Within PBEsol + Landauer transport, the asymmetric 40.5° grain boundary (5 -14 3)/(-5 -13 6) (Σ23) in bcc W (remark: the same calculation in r2SCAN missed its lab check) is found to have an areal resistance of 1.40 fΩ m², a mean electron reflectivity seen from the (5 $\bar{1}$4 3) grain of 57.2 %, a mean electron reflectivity seen from the ($\bar{5}$ $\bar{1}$3 6) grain of 56.4 % and a ballistic Landauer conductance per unit area of 0.4052 ×10¹⁵ S/m².

Within ωB97M-V//r2SCAN+rVV10 with a CCSD(T) cluster correction, the reaction SiH2CH3* + H* → SiH2* + CH4(g) (elimination from an adsorbed fragment; the group's CH3 leaves with the other site's H) at neighbouring atoms of two dimers in one row (Ge-SiH2CH3 and Ge-H) on 2×1-reconstructed Si(001), otherwise H-terminated (2.36 nm² cell) (remark: not checked against measurements; the path's product lies well above the lowest) is found to have a reverse activation energy from the adsorbed products of 0.63 eV.

Within r²SCAN, Ba replacing Hf neighboring N replacing O (Ba$_{\mathrm{Hf}}$–N$_{\mathrm{O}}$) in monoclinic HfO$_2$ [P2$_1$/c] (charge +2, at a 3-fold site of O, C1 symmetry, local vibrational mode: the 2nd highest of 2, an asymmetric O-N-O stretch) (remark: its lab check passed, but had no case like this) is found to have a mode frequency (harmonic) of 872 cm-1, a harmonic wavenumber after ¹⁴N → ¹⁵N isotopic substitution at the defect N atom of 857 cm-1 and a ¹⁸O-labelled mode wavenumber in the harmonic approximation (label replacing one ¹⁶O at 1.39 Å from the N of the defect) of 858 cm-1.

Triisobutylaluminium adsorbed on amorphous SiO$_2$ surface with an OH density of 4.1 nm⁻² (1.45 nm² cell, gas at 10 Pa) was studied in transition-state theory on ωB97M-V//r2SCAN+rVV10 (remark: not checked against measurements; one patch of a glass that a learned potential made; the slab has a lower form), where its log10 θ$_{mol}$,eq (fractional, non-reactive) at 250 °C equals -1.6.

Within PBEsol on rescaled r2SCAN geometries, a free-standing 0.7 nm thick (10-10) film of Ru [P63/mmc] (6 atomic layers, both faces Ru-terminated and cut 0.78 Å above the next layer, 300 K, current along [0001]) (remark: not checked against measurements; functionals differ widely on its moments) is found to have a G$_{ball}$/W of 13.0 G₀/nm, a ballistic conductance per unit cross-sectional area of 1.44 ×10¹⁵ S/m², a ballistic conductance per area normalized to the bulk value of 0.852 and a (σ/τ)/(σ/τ)_bulk at equal constant τ of 0.403.

Within harmonic transition-state theory on RPBE//rev-vdW-DF2, the reaction SiI3* → SiI2* + I* on Si-terminated NbSi2(10-12) is found to have a log10 k$_{fwd}$ (s⁻¹) at 200 °C of 11.6, a log10 k$_{fwd}$ (s⁻¹) at 300 °C of 11.7 and a log10 k$_{fwd}$ (s⁻¹) at 400 °C of 11.8.

Within rev-vdW-DF2, CH$_3$C(O)$_2$CHC(CH$_3$)O* → acac* + O* on the Rh(111) surface (acac: acetylacetonate) (remark: this method missed its lab check) is found to have a reaction barrier measured from the adsorbed reactant of 0.11 eV.

perovskite-type PbTiO$_3$ ((001) film at +3% biaxial strain, space group Pmc21, pseudocubic axes a ≤ b) was studied in r2SCAN+rVV10 (remark: not checked against measurements; functionals give different space groups), where its site-averaged Ti polar displacement δ$_a$ equals 0.242 Å, its mean polar off-centring of titanium along the b axis equals 0.242 Å and its c component of the average Ti polar displacement equals 0.000 Å.

Within ωB97X-D3(BJ), the transition state of the gas-phase oxidative addition Pt(CH3)2(cod) + CH3OH → PtH(CH3O)(CH3)2(cod) (singlet path; cod: 1,5-cyclooctadiene) is found to have a length of the O-H bond being cleaved of 1.64 Å, a Mayer bond index of the breaking O···H bond of 0.21, a distance between the Pt and O atoms of the bond being made of 2.12 Å, a Mayer's bond order for the nascent platinum-oxygen bond of 0.43, a distance between the Pt and H atoms of the bond being made of 1.53 Å and a Mayer's bond order for the nascent platinum-hydrogen bond of 0.79.

zinc blende AlN with Lu on 16.7% of the cation sites (stress-free, one quasi-random Al40Lu8N48 cell) was studied in r²SCAN (remark: the same calculation in HSE06 missed its lab check), where its calculated VBM–CBM gap (counting any defect levels) equals 3.51 eV.

Within transition-state theory on ωB97M-V//r2SCAN+rVV10, H2 adsorbed on amorphous TiO$_2$ with 4.1 OH per nm², carrying the product of O-H* + MoO$_2$Cl$_2$ → O-MoO$_2$Cl* + HCl (1.46 nm² cell) (remark: not checked against measurements; one patch of a glass that a learned potential made; the precursor's own reaction is doubtful) is found to have a log10[k$_{des}$,mol (s⁻¹)] at 150 °C of 12.4, a log10[k$_{des}$,mol (s⁻¹)] at 250 °C of 12.3, a log10[k$_{des}$,mol (s⁻¹)] at 350 °C of 12.2 and a log10[k$_{des}$,mol (s⁻¹)] at 450 °C of 12.2.

Within LAK, a stack of amorphous HfO2 and amorphous SiO2 between TiN(001) electrodes with 1.7 more O per nm² (interface 1 (with the amorphous HfO2)) (remark: one small model of the interface; the same calculation in HSE06 failed its lab check on electron barriers) is found to have a metal/oxide valence band offset, E$_F$ − E$_V$(oxide) of 3.49 eV.

Within LAK on r2SCAN geometries, an O atom (bonded to 1 In and 2 Ga; 3.55 Å from the defect) at an O vacancy (charge +2; the missing O was bonded to 2 In and 1 Zn; nearest metals In at 2.2 Å, In at 2.5 Å, Zn at 2.7 Å, Ga at 3.4 Å and Ga at 3.5 Å) in amorphous In-Ga-Zn oxide (In:Ga:Zn = 1:3:2) (remark: such values missed their lab check; a learned potential made the glass; includes a lasting rearrangement of the glass) is found to have a ¹⁷O NMR quadrupolar coupling parameter C_Q of -2.62 MHz.

Within r2SCAN+rVV10//rev-vdW-DF2, the reaction CH$_2$CHCH$_2$* + O* → CH$_2$CCH$_2$* + OH* on the Mo(111) surface (remark: the same calculation in rev-vdW-DF2 missed its lab check) is found to have an activation energy E$_a$ (reference: reactants adsorbed separately) of 1.25 eV.

A Ga atom (bonded to 5 O at 1.84 to 2.19 Å) in amorphous ternary oxide containing gallium and zinc in a mole ratio of 2 to 1 (defect-free, quenched sample 1) was studied in r2SCAN with semicore states (remark: such values missed their lab check; a learned potential made the glass; the sign means little, as η is near 1), where its ⁷¹Ga C_Q equals -15.9 MHz.

the negative-ion formation pathway Sn(NH$_2$) + e⁻ → NH$_2$⁻ + Sn in the gas phase was studied in B2GP-PLYP-D3(BJ)//ωB97X-D3(BJ) (remark: not checked against measurements; an atom's spin-orbit lowering may be too small), where its thermodynamic energy threshold E$_{thr}$ at 0 K equals 2.38 eV.

Within RPBE, a Si dangling bond (backed by three Si, a model of the Pb1 centre) near the interface of Si(001)/Si$_4$O$_5$N$_2$ system (1.0 Å into the Si from interface 2, total charge 0, reaction: Si-H + H2O → Si-OH + H2) (remark: one path at one site in one model; the bonds that change differ from those named; not checked against measurements) is found to have an initial-state energy relative to the isolated neutral passivated site and gas-phase H$_2$O of 0.48 eV and an energy of the activated complex (ref. charge-neutral passivated site alone and free H$_2$O) of 2.52 eV.

the gas-phase dissociation SiMeBr2 → SiMeBr + Br was studied in r2SCAN-D4//ωB97X-D3(BJ) (remark: not checked against measurements), where its bond dissociation energy (BDE) at 0 K equals 3.00 eV.

An O atom (bonded to 1 In, 1 Ga and 2 Zn at 1.87 to 2.22 Å) in amorphous In-Ga-Zn oxide (In:Ga:Zn = 2:2:1) (defect-free, quenched sample 7) was studied in r2SCAN with semicore states (remark: such values missed their lab check; a learned potential made the glass), where its ¹⁷O NMR quadrupolar coupling parameter C_Q equals 4.71 MHz.

Within r2SCAN with HSE06 band edges, Nb replacing Zr (Nb$_{\mathrm{Zr}}$) in rhombohedral Pb$_2$ZrTiO$_6$ [R3m] (in the growth that favours it most, with chemical potentials relative to the elements of -4.46 eV for Nb and -6.26 eV for Zr) (remark: not checked against measurements) is found to have a ΔE$_f$(q = +1) with the Fermi energy at the VBM of -2.43 eV, a ΔE$_f$(q = 0) with the Fermi energy at the VBM of 0.91 eV, a ΔE$_f$(q = -1) with the Fermi energy at the VBM of 4.27 eV and a ΔH$_f$ (E$_F$ = E$_{VBM}$ + E$_g$/2) of -0.49 eV.

Within LAK on r2SCAN geometries, an O atom (bonded to 2 In, 1 Ga and 1 Zn; 3.94 Å from the defect) at an O vacancy (charge 0; the missing O was bonded to 1 In and 2 Ga; nearest metals Ga at 1.4 Å, Ga at 1.7 Å, In at 2.3 Å, Ga at 3.5 Å and Zn at 3.6 Å) in amorphous indium gallium zinc oxide with an atomic ratio of In:Ga:Zn = 2:3:1 (remark: such values missed their lab check; a learned potential made the glass; the sign means little, as η is near 1) is found to have a ¹⁷O NMR quadrupolar coupling parameter C_Q of -2.21 MHz.

N replacing O neighboring a vacancy on the Al sublattice (N$_{\mathrm{O}}$–V$_{\mathrm{Al}}$) in sapphire (Al$_2$O$_3$) (charge +4, C1 symmetry, local vibrational mode: the 2nd highest of 3, mainly a stretch of O-N) was studied in PBEsol at r2SCAN's lattice (remark: its lab check passed, but had no case like this), where its mode frequency (harmonic) equals 1180 cm-1.

Mg-doped monoclinic HfO$_2$ (P21/c) with Mg on 3.12% of cation sites and charge-compensating vacancies on 1.56% of O sites (clamped to the polar phase's (001) plane at -3% biaxial strain, in its own lowest orientation, one quasi-random Hf31MgO63 cell) was studied in PBEsol (remark: not checked against measurements), where its ⟨ε^S⟩, static relative permittivity equals 16.9, its static permittivity normal to the film at fixed strain, with its long axis along the film's normal and its twofold axis in the film's plane equals 14.8, its mean electronic dielectric constant equals 4.94, its ε$_{min}$^S (static, smallest principal value) equals 14.4, its intermediate principal component of the static permittivity tensor (clamped) equals 17.6 and its maximum principal static dielectric constant, strain-clamped equals 18.7.

Within r2SCAN + defect scattering theory, a Cu antisite on the Al site (Cu$_{\mathrm{Al}}$) in monoclinic CuAl [C2/m] (the 4i Al site whose nearest neighbor is Cu at 2.43 Å, cell with β = 125°) (remark: not checked against measurements) is found to have a direction-averaged residual resistivity per atomic percent in the dilute limit of 3.14 μΩ cm per at.%, a specific residual resistivity along the a axis (dilute limit) of 3.80 μΩ cm per at.%, a specific residual resistivity along the b axis (dilute limit) of 2.54 μΩ cm per at.% and a Δρ$_0$,c per at.% in the dilute limit of 2.63 μΩ cm per at.%.